ωB97M-V//ωB97X-D3(BJ) run on gas-phase dissociative ionization e⁻ + AsH2(iPr) → AsH(iPr)⁺ (rearranged) + H + 2 e⁻ (remark: not checked against measurements) finished: thermochemical threshold at 0 K = 10.80 eV
HISS run on near-interfacial W-on-In defect (H added) in Al2O3 (amorphous) on In2O3(001) (bixbyite), 0.9 Å from interface 1, on the bixbyite In2O3 side (remark: one site in one model; a metastable level in HSE06; the passivant doesn't stay bonded at the defect; its depth differs with its charge; the same calculation in HSE06 missed its lab check) finished: charge-transition level (+2/+1) above the valence band edge of bixbyite In2O3 = 3.54 eV
r2SCAN+rVV10 run on Ag(111) at a terrace loading of 0.9 Cl/nm², etch step *AgCl + *Cl → AgCl2(g) (the Ag is an adatom, and takes Cl from the terrace), A = 1.15 nm² per surface cell (remark: not checked against measurements; the open-shell product is less sure) finished: reaction energy including product desorption = 3.81 eV, E_des of the gaseous product = 3.81 eV, product desorption energy, starting from its lowest-energy adsorption mode found = 3.94 eV
r2SCAN run on N interstitial at the (101) twin boundary of C54-type TiSi2, A = 0.80 nm² per solute, unit cell set with c > b > a (remark: not checked against measurements) finished: segregation energy at the most stable site, relative to an interstitial site in bulk TiSi2 (negative = favourable) = -0.46 eV
ωB97X-D3(BJ) run on Ta(CH3)3Cl2 + AlH3 → TaH(CH3)2Cl2 + AlH2(CH3) ligand-exchange transition state in the gas phase, S = 0 pathway, step 2 of 2 finished: modulus of the imaginary frequency ω‡ = 122 1/cm, internuclear distance R(Ta–Al) of the additional bond between the two reactant fragments = 2.90 angstrom, Mayer bond order of the additional Ta–Al bond between the two reactants = 0.32, sum of Hirshfeld atomic charges Σq over the fragment from reactant 1 = 0.14 e
r2SCAN+rVV10 run on layered hexagonal (held flat) AlN with Ca on 8.33% of the cation sites and Si on 8.33% of the cation sites, clamped to the wurtzite phase's (0001) plane at -2% biaxial strain, one quasi-random Al40Ca4Si4N48 cell finished: effective coordination number of N = 3.1, mean bond length at N sites = 1.780 angstrom
transition-state theory on ωB97M-V//r2SCAN+rVV10 run on bare amorphous HfO2 surface, etch step *Hf + *OH + HCl(g) → *Hf-Cl + H2O(g) (HCl turning OH into H2O; once the site has reacted with 1 HCl), A = 1.19 nm² per surface cell (remark: not checked against measurements; a barrierless path may exist; one patch of a glass that a learned potential made; the products lie above the transition state) finished: log10 of the pseudo-first-order rate constant in s⁻¹ per free site, from the gas at 1 Torr and 25 °C = 0.1, log10 of the pseudo-first-order rate constant in s⁻¹ per free site, from the gas at 1 Torr and 250 °C = 1.2, log10 of the pseudo-first-order rate constant in s⁻¹ per free site, from the gas at 1 Torr and 600 °C = 1.8, log10 of the rate constant (s⁻¹) from the adsorbed state at 25 °C = 1.8, log10 of the rate constant (s⁻¹) from the adsorbed state at 250 °C = 6.1, log10 of the rate constant (s⁻¹) from the adsorbed state at 600 °C = 8.3
r2SCAN with HSE06 band edges + a polaron self-interaction correction run on CuAu-ordered GaAlAs2 (P-4m2), Cu on Al's site, an ordered alloy (remark: less sure for a partly filled d or f shell; may be too deep; this method missed its lab check) finished: (-/2-) thermodynamic transition level above the valence band edge = 1.03 eV, (-/2-) thermodynamic transition level below the conduction band edge = 0.82 eV